Simulation summary

We ran Boltzmann equation in r2SCAN on rhombohedral BaZr(BO3)2 (barium zirconium borate) in R-3, rhombohedral (temperature: 300) and found that its mean lattice thermal conductivity in r2SCAN at 300 K is 2.11 W/(m K).
When rhombohedral LuCuO2 in R-3m, rhombohedral (temperature: 300) is calculated with Boltzmann equation in r2SCAN, the mean lattice thermal conductivity in r2SCAN at 300 K is 20.7 W/(m K).
We ran Boltzmann equation in r2SCAN on trigonal LaAcO3 in P3m1, trigonal (temperature: 300) and found that its mean lattice thermal conductivity in r2SCAN at 300 K is 3.6 W/(m K).